Q: What does r2SCAN give for the S–vacancy complex in Pd (palladium) (space group Fm-3m) (equilibrated vacancies, P_S2 = 1 bar, provided no compound phase forms) (remark: not checked against measurements; run without spin, though r2SCAN would give the crystal moments; beyond the dilute limit, so only a formal value)?
A: The log10 of the sulfur solubility (atoms per host atom) at 100 °C is 4.0, the log10 of the sulfur solubility (atoms per host atom) at 400 °C is 0.7 and the log10 of the sulfur solubility (atoms per host atom) at 800 °C is -0.8.